Relaxed structures from a DFT study of Al on Zn's site at the threading screw (c-type) dislocation in ZnO (P63mc)

They can include metastable forms and reference structures, such as a clean host or a free molecule. Learned potentials proposed many of the starting structures, and made any amorphous part.

The defect in the dipole's cell (AlO336Zn335, charge +1), relaxed in r2SCAN:
672
Lattice="17.7143 -19.567 2.6031 20.9673 19.567 -2.603 0 0 10.4225" pbc="T T T"
O 27.648 12.125 -1.492
O 18.046 12.107 -1.404
O 16.454 14.876 -1.395
O 21.232 12.129 -1.271
O 24.444 12.131 -1.301
O 19.616 14.965 -1.165
Zn 14.757 10.241 -1.07
O 22.835 14.956 -1.107
Zn 16.397 7.48 -0.86
Zn 27.696 10.243 -0.915
Zn 16.378 12.989 -0.862
Zn 26.088 7.434 -0.781
Zn 18.005 10.239 -0.798
O 21.216 17.771 -0.84
Zn 19.614 7.44 -0.674
Zn 21.228 10.247 -0.683
Zn 24.464 10.247 -0.721
Zn 26.085 13.045 -0.708
Zn 19.605 13.058 -0.654
Zn 17.995 4.653 -0.583
Zn 22.854 7.444 -0.647
Zn 22.842 13.047 -0.601
Zn 17.963 15.852 -0.556
Zn 24.495 4.64 -0.539
Zn 21.238 4.655 -0.482
Zn 21.215 15.841 -0.409
Zn 19.631 1.883 -0.233
Zn 22.878 1.876 -0.224
O 5.116 4.654 -0.1
O 32.294 1.891 0.001
Zn 24.444 -0.892 0.13
Zn 1.86 0.898 0.096
Zn 5.105 0.889 0.096
Zn 37.284 0.892 0.135
O 8.296 4.771 0.092
Zn 14.607 -0.884 0.188
Zn 27.646 -0.847 0.248
Zn 8.305 0.847 0.192
Zn 33.943 0.888 0.243
O 9.764 2.123 0.175
O 34.029 4.657 0.227
O 9.989 7.454 0.425
Zn 16.348 -3.658 0.531
Zn 6.723 3.661 0.506
O 11.457 -4.64 0.622
Zn 26.06 -3.661 0.558
O 11.647 4.641 0.606
O 11.594 10.256 0.568
O 30.98 -4.645 0.687
O 30.802 4.646 0.704
Zn 30.871 -1.542 0.82
Zn 11.537 1.539 0.756
O 13.214 7.463 0.786
Zn 27.611 -6.573 0.949
Zn 13.131 -3.585 0.864
Zn 32.475 3.585 0.934
Zn 9.829 3.918 0.926
Zn 8.285 6.572 0.864
O 29.239 7.448 0.917
O 14.81 10.274 0.912
Zn 29.16 -3.921 0.998
O 8.278 -4.61 1.09
O 32.78 -1.987 1.149
O 13.445 1.986 1.085
O 14.835 4.691 1.137
O 16.428 7.468 1.119
O 27.631 10.246 1.063
O 16.4 13.11 1.113
Zn 11.559 -6.493 1.248
O 9.956 -1.709 1.2
O 27.624 4.613 1.165
Zn 11.544 6.52 1.22
O 26.029 7.438 1.196
O 18.02 10.282 1.179
Zn 30.871 -6.517 1.322
O 29.297 1.714 1.269
O 19.614 7.438 1.305
O 22.826 7.442 1.333
O 21.22 10.271 1.296
O 24.428 10.272 1.258
O 19.613 13.107 1.325
O 26.034 13.093 1.273
Zn 9.946 -9.32 1.384
O 5.095 -4.612 1.401
O 17.997 4.607 1.398
O 24.441 4.614 1.445
Zn 30.912 6.491 1.351
Zn 13.143 9.336 1.384
O 22.822 13.09 1.377
O 17.989 15.929 1.422
Zn 9.968 -3.686 1.509
O 21.217 4.615 1.499
Zn 29.298 9.312 1.538
Zn 14.739 12.138 1.544
Zn 8.343 -6.509 1.614
O 6.704 -1.806 1.58
O 26.048 1.808 1.629
Zn 29.315 3.69 1.584
O 21.208 15.899 1.569
Zn 32.486 -3.819 1.729
O 3.487 -1.803 1.738
O 35.694 -1.76 1.711
O 16.358 1.764 1.664
O 19.595 1.801 1.748
Zn 13.152 3.821 1.656
Zn 27.691 6.507 1.707
Zn 14.759 6.584 1.652
Zn 16.369 9.348 1.699
Zn 27.659 12.082 1.747
O 22.834 1.805 1.758
Zn 26.06 9.309 1.799
Zn 17.971 12.144 1.827
Zn 16.311 14.963 1.799
Zn 17.976 6.518 1.899
Zn 19.596 9.323 1.885
Zn 22.832 9.324 1.922
Zn 24.445 12.123 1.929
Zn 6.751 -3.739 2.002
Zn 16.34 3.721 1.994
Zn 21.216 6.524 2.004
Zn 24.455 6.521 1.95
Zn 21.203 12.127 1.958
O 17.931 -0.999 2.091
O 21.204 -0.986 2.083
O 24.464 -0.991 2.119
O 1.86 0.993 2.079
O 5.124 0.993 2.085
O 37.271 1.007 2.119
Zn 26.093 3.74 2.059
Zn 19.563 14.934 2.068
Zn 22.82 14.913 2.123
Zn 3.498 -3.732 2.168
O 14.571 -1.056 2.223
O 27.687 -1.013 2.249
O 8.346 1.021 2.194
Zn 19.589 3.733 2.176
Zn 22.839 3.734 2.191
Zn 33.976 -0.951 2.344
Zn 8.25 -0.918 2.28
Zn 11.052 -0.639 2.267
Zn 30.396 0.641 2.33
Zn 27.598 0.927 2.336
Zn 14.639 0.955 2.288
O 33.912 1.06 2.277
O 19.578 -14.915 2.447
O 19.58 -3.758 2.381
O 22.828 -3.762 2.401
Zn 5.113 -0.954 2.44
Zn 21.18 17.695 2.381
O 16.315 -14.914 2.537
O 16.331 -3.764 2.511
O 26.081 -3.758 2.549
Zn 1.873 -0.945 2.487
Zn 37.306 -0.939 2.488
Zn 17.966 0.947 2.457
Zn 21.214 0.951 2.49
Zn 24.455 0.955 2.475
O 6.739 3.771 2.497
O 21.202 -12.109 2.636
O 21.19 -6.541 2.596
O 17.962 -12.122 2.664
O 24.419 -12.085 2.736
O 19.587 -9.329 2.681
O 22.8 -9.319 2.713
O 17.983 -6.542 2.65
O 24.451 -6.539 2.67
O 11.541 1.122 2.702
O 14.719 -12.116 2.83
O 16.369 -9.348 2.795
O 14.73 -6.576 2.829
Zn 19.572 -1.825 2.807
Zn 22.827 -1.827 2.827
O 30.876 -1.122 2.764
Zn 3.49 1.83 2.807
O 8.339 6.572 2.842
O 26.064 -9.341 2.875
O 27.674 -6.565 2.927
O 13.083 -3.801 2.852
Zn 16.298 -1.808 2.857
Zn 6.709 1.832 2.915
Zn 35.642 1.815 2.901
O 32.43 3.803 2.923
O 9.947 3.854 2.879
Zn 17.96 -15.892 3.017
Zn 21.2 -15.897 3
O 13.108 -9.32 3.031
O 29.28 -3.852 2.95
Zn 26.049 -1.822 2.963
O 11.469 -12.114 3.131
Zn 17.978 -4.616 3.135
Zn 21.2 -4.619 3.079
Zn 5.094 4.642 3.119
Zn 14.725 -15.907 3.181
Zn 19.591 -13.102 3.194
Zn 22.813 -13.094 3.242
O 11.492 -6.508 3.229
Zn 24.432 -4.625 3.16
Zn 9.815 1.922 3.22
O 11.599 6.494 3.203
Zn 16.356 -13.1 3.296
Zn 17.993 -10.285 3.322
Zn 21.2 -10.27 3.29
Zn 19.597 -7.451 3.259
Zn 22.817 -7.426 3.272
O 30.927 -6.493 3.305
Zn 14.773 -4.671 3.327
Zn 29.15 -1.919 3.282
O 30.848 6.51 3.333
Zn 24.407 -10.243 3.4
O 9.884 -9.311 3.363
Zn 16.384 -7.458 3.364
Zn 13.194 -1.934 3.409
Zn 8.255 4.681 3.397
Zn 34.124 4.669 3.395
O 13.202 9.292 3.364
Zn 13.136 -13.079 3.539
Zn 14.759 -10.268 3.498
Zn 26.015 -7.461 3.455
Zn 27.584 -4.673 3.466
O 9.765 -3.834 3.48
Zn 32.539 1.935 3.473
O 29.249 9.315 3.519
O 14.815 12.11 3.521
Zn 27.648 -10.244 3.648
O 8.248 -6.546 3.594
O 13.144 3.582 3.626
O 29.117 3.836 3.555
O 14.79 6.456 3.626
Zn 9.929 7.446 3.643
Zn 13.159 -7.45 3.655
O 32.474 -3.581 3.698
O 27.605 6.55 3.688
O 16.409 9.286 3.676
O 27.63 12.111 3.726
Zn 11.546 -10.267 3.799
Zn 29.253 -7.431 3.754
Zn 11.539 -4.619 3.819
O 26.022 9.325 3.778
Zn 11.539 10.259 3.801
O 18.021 12.118 3.803
O 16.43 14.95 3.771
Zn 30.809 -4.631 3.939
Zn 11.48 4.638 3.859
Zn 30.892 4.617 3.903
O 18.003 6.463 3.877
O 24.423 6.477 3.931
O 19.619 9.292 3.862
O 22.827 9.305 3.902
O 21.224 12.128 3.939
O 24.436 12.145 3.908
Zn 9.943 -7.455 4.013
O 6.674 -3.646 3.992
O 11.348 -1.382 3.973
O 30.695 1.376 4.039
O 16.376 3.642 3.972
O 26.025 3.645 4.049
O 21.217 6.48 3.982
Zn 13.127 7.44 4.033
O 3.459 -3.671 4.147
Zn 29.301 7.446 4.131
Zn 14.751 10.245 4.143
O 19.612 14.952 4.051
O 22.837 14.958 4.103
O 19.595 3.673 4.154
O 22.812 3.671 4.17
O 8.174 -0.79 4.259
O 33.953 -0.827 4.344
O 14.624 0.832 4.287
O 27.522 0.79 4.317
Zn 12.786 1.724 4.342
Zn 14.694 4.61 4.329
Zn 16.353 7.434 4.347
Zn 27.684 10.23 4.304
Zn 16.361 13.056 4.313
Zn 8.266 -4.761 4.371
Zn 9.552 -2.14 4.353
Zn 32.117 -1.721 4.408
O 5.051 -0.874 4.419
O 17.943 0.884 4.433
Zn 28.9 2.138 4.417
Zn 27.616 4.757 4.446
Zn 26.041 7.479 4.438
Zn 17.978 10.242 4.402
O 21.221 17.764 4.363
O 1.839 -0.885 4.465
O 37.274 -0.878 4.464
O 21.189 0.887 4.468
O 24.398 0.869 4.454
Zn 19.586 7.44 4.532
Zn 21.211 10.246 4.528
Zn 24.443 10.265 4.492
Zn 26.078 13.056 4.504
Zn 5.094 -4.653 4.627
Zn 17.943 4.64 4.631
Zn 22.828 7.451 4.566
Zn 19.592 13.044 4.555
Zn 22.831 13.051 4.611
Zn 21.201 4.658 4.728
Zn 24.441 4.653 4.672
Zn 17.96 15.826 4.666
O 16.365 -1.889 4.846
O 19.603 -1.883 4.789
O 22.856 -1.891 4.81
Zn 35.584 -1.848 4.842
O 3.516 1.881 4.787
Zn 16.25 1.856 4.796
Zn 21.213 15.836 4.797
Zn 6.667 -1.872 4.9
O 26.151 -1.871 4.948
O 6.807 1.869 4.899
O 35.695 1.891 4.889
O 17.956 -15.794 4.997
O 21.209 -15.802 4.981
Zn 3.458 -1.88 4.974
Zn 19.559 1.878 4.97
Zn 22.804 1.88 4.995
Zn 26.011 1.868 4.951
O 17.99 -4.68 5.118
O 21.206 -4.682 5.063
O 24.483 -4.654 5.145
O 5.144 4.655 5.1
O 14.71 -15.795 5.161
O 19.594 -13.018 5.174
O 22.813 -12.997 5.226
O 29.472 -1.894 5.213
O 10.13 1.888 5.15
O 16.366 -13.001 5.279
O 21.069 -10.152 5.331
O 19.599 -7.619 5.302
O 16.397 -7.488 5.343
O 22.831 -7.437 5.253
O 14.804 -4.774 5.306
Zn 17.987 -0.884 5.313
Zn 21.229 -0.895 5.312
Zn 24.482 -0.897 5.348
Zn 1.885 0.899 5.307
Zn 5.143 0.891 5.314
Zn 37.325 0.894 5.34
Zn 17.949 -17.73 5.422
O 18.135 -10.169 5.357
O 24.414 -10.223 5.381
O 26.078 -7.457 5.433
O 27.739 -4.662 5.437
O 13.331 -2.125 5.384
Zn 14.79 -0.849 5.402
Zn 8.483 0.888 5.398
O 32.671 2.137 5.449
O 8.401 4.655 5.367
O 34.139 4.786 5.375
O 13.116 -12.99 5.516
O 14.769 -10.226 5.48
Zn 27.826 -0.889 5.456
Zn 34.126 0.853 5.46
O 27.69 -10.25 5.628
O 13.111 -7.456 5.639
Zn 19.605 -3.665 5.621
Zn 22.835 -3.687 5.626
O 10 7.444 5.623
Zn 19.588 -14.942 5.679
O 29.333 -7.459 5.735
Zn 16.377 -3.666 5.721
Zn 6.739 3.663 5.736
Zn 16.359 -14.934 5.772
O 11.507 -10.25 5.782
Zn 21.221 -6.481 5.821
O 11.45 -4.64 5.817
Zn 26.076 -3.662 5.789
O 11.633 4.639 5.832
O 11.593 10.245 5.781
Zn 18.001 -12.142 5.89
Zn 21.193 -12.125 5.862
Al 19.601 -9.306 5.907
Zn 22.813 -9.269 5.942
Zn 17.988 -6.48 5.867
Zn 24.445 -6.471 5.907
O 30.968 -4.649 5.913
O 30.792 4.653 5.901
Zn 24.402 -12.099 5.99
Zn 16.401 -9.319 6.02
O 9.881 -7.456 5.996
Zn 11.555 -1.539 5.965
Zn 30.9 1.546 6.031
O 13.201 7.439 6.01
Zn 14.775 -12.115 6.056
Zn 26.031 -9.309 6.103
Zn 14.811 -6.571 6.08
Zn 27.664 -6.496 6.145
Zn 13.267 -3.917 6.137
Zn 29.293 -3.59 6.144
Zn 9.957 3.587 6.074
Zn 8.334 6.492 6.061
O 29.232 7.478 6.115
O 14.808 10.248 6.121
Zn 32.611 3.926 6.212
Zn 13.17 -9.326 6.255
O 8.257 -4.688 6.346
O 9.648 -1.986 6.295
O 14.812 4.608 6.302
O 16.411 7.434 6.324
O 27.646 10.289 6.284
O 16.45 13.016 6.293
Zn 11.554 -12.13 6.372
Zn 11.552 -6.519 6.43
O 13.136 1.709 6.412
O 28.991 1.994 6.36
O 27.603 4.699 6.422
O 26.018 7.476 6.416
O 18.03 10.236 6.38
O 32.474 -1.713 6.478
Zn 11.527 6.493 6.457
Zn 30.9 6.524 6.538
O 19.619 7.425 6.512
O 22.83 7.441 6.545
O 21.228 10.265 6.507
O 24.431 10.286 6.47
O 19.631 13.089 6.536
O 26.053 13.109 6.484
Zn 9.952 -9.329 6.591
Zn 30.857 -6.496 6.559
O 5.093 -4.601 6.607
O 17.996 4.61 6.614
Zn 13.141 9.315 6.592
O 22.837 13.093 6.589
Zn 13.12 3.688 6.72
O 21.225 4.611 6.709
O 24.443 4.611 6.652
Zn 14.755 12.116 6.736
O 18.029 15.921 6.655
Zn 32.454 -3.69 6.793
O 35.72 -1.808 6.839
O 16.386 1.806 6.793
Zn 14.744 6.508 6.825
Zn 29.307 9.338 6.75
O 21.242 15.898 6.776
Zn 8.333 -6.579 6.862
Zn 9.941 -3.82 6.866
O 6.732 -1.762 6.873
O 26.077 1.766 6.924
Zn 29.286 3.825 6.942
Zn 16.366 9.317 6.899
O 3.494 -1.798 6.956
O 19.603 1.805 6.952
O 22.843 1.8 6.976
Zn 27.682 6.586 6.955
Zn 26.071 9.349 7.018
Zn 18.012 12.082 7.04
Zn 17.975 6.521 7.108
Zn 19.611 9.305 7.096
Zn 22.844 9.323 7.134
Zn 24.467 12.138 7.142
Zn 16.439 14.808 7.052
Zn 6.75 -3.718 7.203
Zn 16.338 3.741 7.215
Zn 21.222 6.519 7.216
Zn 24.46 6.519 7.163
Zn 21.227 12.119 7.172
O 17.968 -0.989 7.3
O 21.23 -0.986 7.294
O 24.499 -1.002 7.332
O 1.883 0.988 7.289
O 5.158 1.001 7.297
O 37.304 0.992 7.328
Zn 26.095 3.72 7.26
Zn 19.613 14.914 7.277
Zn 22.854 14.915 7.335
O 17.971 -17.68 7.403
Zn 3.499 -3.729 7.385
O 14.746 -1.018 7.403
O 8.52 1.055 7.433
Zn 19.594 3.735 7.382
Zn 22.846 3.73 7.408
O 27.861 -1.052 7.49
Zn 8.45 -0.954 7.496
Zn 34.172 -0.924 7.545
Zn 31.373 -0.64 7.539
Zn 12.033 0.642 7.475
Zn 14.834 0.923 7.489
O 34.084 1.016 7.459
O 19.6 -3.757 7.597
O 22.844 -3.768 7.605
Zn 27.796 0.957 7.556
Zn 21.251 17.689 7.601
O 19.599 -14.907 7.658
O 19.6 -9.32 7.701
O 16.353 -3.762 7.71
Zn 37.314 -0.954 7.683
Zn 1.874 -0.948 7.698
Zn 5.123 -0.944 7.665
Zn 24.466 0.943 7.701
Zn 17.976 0.959 7.654
Zn 21.218 0.951 7.702
O 6.759 3.761 7.715
O 16.347 -14.897 7.752
O 21.213 -12.112 7.831
O 17.986 -6.541 7.837
O 21.212 -6.545 7.788
O 26.099 -3.759 7.768
O 17.989 -12.112 7.858
O 22.819 -9.32 7.91
O 24.455 -6.538 7.885
O 11.552 -1.122 7.91
O 14.766 -12.063 8.032
O 24.453 -12.121 7.962
O 16.391 -9.321 7.988
Zn 19.602 -1.821 8.025
Zn 22.856 -1.834 8.033
O 30.895 1.124 7.973
Zn 3.516 1.829 8.013
O 8.358 6.572 8.036
O 26.066 -9.347 8.08
O 14.756 -6.566 8.058
O 27.693 -6.575 8.12
O 13.147 -3.852 8.09
O 29.342 -3.8 8.133
Zn 16.381 -1.822 8.13
Zn 26.131 -1.807 8.113
Zn 6.792 1.809 8.065
O 10.008 3.798 8.062
Zn 17.981 -15.889 8.23
Zn 21.221 -15.893 8.209
O 13.12 -9.308 8.237
Zn 35.722 1.825 8.173
O 32.491 3.855 8.164
O 9.978 9.313 8.237
Zn 17.998 -4.621 8.344
Zn 21.221 -4.623 8.298
Zn 5.112 4.618 8.342
Zn 14.747 -15.898 8.372
Zn 19.605 -13.099 8.425
O 11.486 -12.096 8.356
O 11.495 -6.49 8.414
Zn 24.45 -4.62 8.382
Zn 13.277 -1.919 8.431
O 11.598 6.503 8.438
Zn 16.379 -13.083 8.51
Zn 22.822 -13.097 8.466
Zn 18 -10.279 8.543
Zn 21.219 -10.273 8.505
Zn 19.608 -7.429 8.47
Zn 22.828 -7.432 8.503
O 30.926 -6.51 8.54
Zn 32.62 1.921 8.493
Zn 8.315 4.669 8.534
O 30.845 6.499 8.52
Zn 24.42 -10.265 8.614
O 9.891 -9.282 8.573
Zn 16.41 -7.45 8.611
Zn 14.839 -4.673 8.611
Zn 27.647 -4.67 8.603
Zn 9.895 1.933 8.622
O 13.205 9.304 8.573
Zn 14.786 -10.226 8.723
Zn 26.031 -7.46 8.652
Zn 29.232 -1.934 8.684
O 13.326 3.831 8.691
Zn 34.187 4.676 8.679
O 29.251 9.301 8.73
O 14.828 12.102 8.719
Zn 13.194 -12.989 8.771
O 8.302 -6.452 8.837
O 32.654 -3.835 8.764
O 9.949 -3.581 8.836
O 14.842 6.543 8.806
Zn 27.645 -10.26 8.857
Zn 13.163 -7.436 8.856
O 29.298 3.585 8.911
O 27.658 6.462 8.93
Zn 9.927 7.443 8.863
O 16.43 9.317 8.88
Zn 11.553 -10.24 9.014
Zn 29.252 -7.443 8.974
Zn 11.549 4.617 9.03
O 26.045 9.296 8.995
Zn 11.539 10.249 9.01
Zn 11.613 -4.633 9.071
Zn 30.879 -4.619 9.111
O 18.024 6.474 9.09
O 24.446 6.467 9.141
O 19.637 9.289 9.076
O 22.84 9.3 9.113
Zn 9.964 -7.431 9.246
O 6.715 -3.639 9.181
O 31.077 -1.373 9.249
O 11.743 1.377 9.185
O 16.416 3.646 9.205
O 26.067 3.643 9.238
Zn 30.962 4.635 9.153
O 21.238 6.477 9.194
Zn 13.144 7.449 9.225
O 3.494 -3.669 9.363
O 19.632 3.672 9.361
O 22.85 3.671 9.385
Zn 29.318 7.436 9.362
Zn 8.396 -4.605 9.54
O 8.469 -0.834 9.496
O 34.248 -0.789 9.525
O 14.917 0.79 9.47
Zn 6.736 -7.425 9.557
Zn 32.87 -2.138 9.628
Zn 10.304 -1.722 9.552
O 5.147 -0.883 9.641
O 27.819 0.835 9.556
O 18.039 0.876 9.633
Zn 29.656 1.724 9.62
Zn 13.536 2.138 9.564
Zn 27.745 4.608 9.615
Zn 14.821 4.759 9.583
O 1.899 -0.887 9.676
O 37.369 -0.872 9.662
O 21.25 0.889 9.68
O 24.497 0.882 9.677
Zn 5.146 -4.634 9.84
Zn 6.84 -1.852 10.005
O 19.573 -1.877 10.005
O 22.831 -1.885 10.015
O 3.487 1.88 9.995
O 16.284 -1.868 10.114
O 26.076 -1.882 10.102
O 6.733 1.881 10.054
Zn 16.421 1.873 10.113
Zn 26.187 1.852 10.055
O 17.97 -15.806 10.21
O 21.22 -15.806 10.187
Zn 3.53 -1.874 10.177
Zn 35.757 -1.87 10.16
O 35.616 1.871 10.158
O 17.945 -4.652 10.325
O 21.201 -4.659 10.276
O 14.723 -15.804 10.363
O 19.593 -13.024 10.4
O 22.821 -13.032 10.443
O 19.581 -7.453 10.432
O 24.458 -4.656 10.362
O 12.964 -1.888 10.361
O 16.356 -13.018 10.491
O 17.985 -10.232 10.505
O 21.192 -10.23 10.466
O 22.818 -7.44 10.479
Zn 17.946 -0.886 10.53
Zn 21.206 -0.895 10.522
Zn 17.975 -17.739 10.638
O 24.423 -10.239 10.59
O 26.043 -7.496 10.631
O 16.352 -7.442 10.585
O 27.632 -4.778 10.583
O 14.69 -4.653 10.581
O 13.13 -12.996 10.746
O 14.741 -10.215 10.702
O 29.1 -2.13 10.66
O 13.089 -7.444 10.837
Zn 19.585 -3.669 10.824
Zn 22.823 -3.677 10.842
Zn 19.6 -14.945 10.89
Zn 16.374 -14.937 10.975
O 11.497 -10.246 10.993
O 29.32 -7.461 10.958
Zn 21.199 -6.475 11.032
Zn 17.99 -12.125 11.1
Zn 21.205 -12.12 11.071
Zn 19.595 -9.294 11.126
Zn 22.803 -9.292 11.147
Zn 17.986 -6.467 11.086
Zn 24.433 -6.478 11.11
Zn 24.409 -12.119 11.18
Zn 16.39 -9.3 11.232
O 9.888 -7.444 11.222
Zn 14.789 -12.1 11.275
Zn 26.022 -9.337 11.316
Zn 14.752 -6.489 11.276
Zn 13.155 -9.305 11.471
Zn 11.55 -12.128 11.572
O 17.94 -17.685 12.619
